Simulation summary

DFT-PBEsol run on monoclinic SrPdF5 (space group C2/c) finished: calculated max. energy gap near EF = 2.924 eV, calculated ε(lowest unoccupied) − ε(highest occupied) = 0.000 eV
DFT-PBEsol run on monoclinic Ga4P3As (space group Pm), silicon replacing gallium (Si_Ga) (site 1 of 4), 1 in every 16 substituted finished: calculated max. energy gap near EF = 0.270 eV, calculated ε(lowest unoccupied) − ε(highest occupied) = 0.000 eV; vs experiment: GaP0.75As0.25 (alloy, F-43m): band gap = 2.12 eV (300 K, indirect, single-crystal epitaxial film, optical measurement)